{"compound": "Pd6AuZn2", "space_group": "Fmmm", "system": "(010) surface plane, 10.9 Å thick film", "method": "vdW-DF3-opt1", "remark": "doubtful: it includes the strain energy of another functional's geometry", "surface energy [J/m²]": 1.89}
{"compound": "Ti4CoZn3", "space_group": "P4/mmm", "method": "PBEsol+SOC", "density of states within about 0.2 eV of the Fermi level [states/eV per atom]": 0.749}
{"compound": "Ca4LaSe5", "space_group": "I4/mmm", "method": "GGA-PBEsol", "density of states within about 0.4 eV of the Fermi level [states/eV per atom]": 0.193}
{"compound": "MoW8Ir3Pt3Al9", "space_group": "P1", "method": "r²SCAN", "volume [Å³ per atom]": 15.1}
{"compound": "YNi4Sb2", "space_group": "P4_2/mnm", "system": "(001) surface plane, 10.0 Å thick film", "method": "PBEsol+DMFT", "largest lasting moment of a d shell in the paramagnet [μB]": 0.259, "largest instantaneous moment of a d shell [μB]": 0.992, "mass enhancement of the quasiparticles": 1.768}
{"compound": "Co12Cu3Pd", "space_group": "P-6m2", "method": "EAM (force field)", "volume [Å³ per atom]": 11.5}
{"compound": "SnGe4C", "space_group": "I-4m2", "system": "(100) surface plane, 5.7 Å layer with hydrogen surface passivation", "method": "HSE", "calculated band gap [eV]": 0.40}
{"compound": "Nb3W5", "space_group": "Im-3m", "system": "neutral W vacancy (next to 6 Nb and 2 W), simulation box of 32 atoms", "method": "r²SCAN", "mean outward shift of the defect site's first shell of neighbours [Å]": -0.056, "largest shift of a host atom [Å]": 0.071}
{"compound": "FeCo2Ni2", "space_group": "R-3m", "method": "SevenNet-l3i5 (machine-learned potential)", "volume [Å³ per atom]": 11.0}
{"compound": "Pd3Se2", "space_group": "Cmcm", "system": "(100) surface, 7.1 Å film", "method": "HSE", "work function [eV]": 5.09}
{"compound": "Y2SeSTe", "space_group": "Imm2", "method": "HSE12", "elastic Debye temperature [K]": 244.4}
{"compound": "PdAu4Ag3", "space_group": "I4/mmm", "method": "HSE", "remark": "doubtful: it includes the strain energy of another functional's geometry", "energy of formation [eV per atom]": -0.10}